1. theta-Al2O3, Ga at the Al position complexed with Si at the Al position, charge 0, spin 1/2, on the Al site with 4 O at a mean 1.77 Å and the Al site with 4 O at a mean 1.77 Å, about C1 symmetry, nucleus: Al with 6 O at 1.80 to 2.02 Å, 3.28 Å from the atom with the most spin: hybrid DFT (HSE06) (remark: this charge is never the stable one; the isotropic part lacks core polarization) smallest-magnitude principal value of the ²⁷Al hyperfine tensor 67.5 MHz, aluminum-27 A-tensor principal value ranked second by magnitude 67.5 MHz, largest-magnitude principal value of the ²⁷Al hyperfine tensor 78.3 MHz